Calculations on CuPt-type InGaAs2(11-20) (slab thickness = 4.2 Å) with MS2 yield a computed bandgap of 1.72 eV. Experimentally, Ga0.5In0.5As (alloy, F-43m) has a band gap of 0.72 eV (polycrystal, 300 K, direct, n = 5e16 to 2.5e18 cm-3, photoconductivity).
With PBE+D3(BJ), we obtain for In5PAs3Sb(11-20) [R3m, #160] (slab thickness = 8.7 Å) a computed bandgap of 0.90 eV.
Calculations on BaSrTiPbO6 [Cm, #8] with GGA-PBE yield a computed bandgap of 1.34 eV.
Calculations on SnSi2CGe2 [P3m1] with DFT-LDA yield a computed bandgap of 0.00 eV.